## rhodium thermal ALD on the Rh(111) surface by alternating RhH(PF3)4 and N2O pulses, doses: 10 Pa for 2 s then 100 Pa for 10 s, with 5 s purges
a mean-field microkinetic model on rev-vdW-DF2 (worse than guessing on published processes) results
remark: this model missed its lab check; self-limited growth; the precursor alone deposits more if its residues can form a compound; growth that counts as self-limited may still rise with the dose
net Rh growth per cycle (200 °C): 7.3 atoms/nm²